Computed values

## Cu2ZnGeTe2S2 (C2)
DFT (r2SCAN) results
calculated Kane parameter E_p for the transition across the lowest direct bandgap: 2.23 eV

## Mg2SnGeP4 (I-4)
DFT (r2SCAN) results
calculated Kane parameter E_p for the transition across the lowest direct bandgap: 0.00 eV

## Tl4As2S5 (Cm)
DFT (r2SCAN) results
calculated Kane parameter E_p for the transition across the lowest direct bandgap: 0.23 eV

## orthorhombic LaScO3 (Pnma), gap: HSE06, wavelength: 589, thickness: 500
DFT (r2SCAN) results
calculated Kane parameter E_p for the transition across the lowest direct bandgap: 0.40 eV